Simulation summary

monoclinic TiAg2Cu3Al4 (No. 8) by HSE => D(E) averaged from about 0.4 eV below to about 0.4 eV above E_F 0.364 states/eV per atom
La4PtNiPd2 (Pmm2) by optB88-vdW => D(E) averaged from about 0.4 eV below to about 0.4 eV above E_F 0.789 states/eV per atom
tetragonal Sc2ZrAlC (No. 123) by GAM => D(E) averaged from about 0.4 eV below to about 0.4 eV above E_F 0.423 states/eV per atom, G_Hill 99.33 GPa, aggregate Young's modulus Y (VRH) 233.9 GPa, C11 251.7 GPa, C12 47.68 GPa, C13 50.49 GPa
Zr2TaSnSe8, neutral Se-site vacancy (site 4 of 8) in a sheet, 36-atom cell by HSE => D(E) averaged from about 0.4 eV below to about 0.4 eV above E_F 0.152 states/eV per atom
Ta4AlC3 MAX phase by LDA => D(E) averaged from about 0.4 eV below to about 0.4 eV above E_F 0.314 states/eV per atom
triclinic MoReSn2S8 (No. 1), In substitutional on Sn (site 1 of 2), 1 in 6 by r²SCAN => D(E) averaged from about 0.4 eV below to about 0.4 eV above E_F 0.338 states/eV per atom
monoclinic ordered TaWS3.5Se0.5 (No. 8), P substitutional on S (site 7 of 7), 1 in 21 by HSE06+D3(BJ) => D(E) averaged from about 0.4 eV below to about 0.4 eV above E_F 0.196 states/eV per atom
W7Mo5 (Cmmm), neutral W vacancy (site 3 of 3), 24-atom cell by GGA-PBEsol => D(E) averaged from about 0.4 eV below to about 0.4 eV above E_F 0.602 states/eV per atom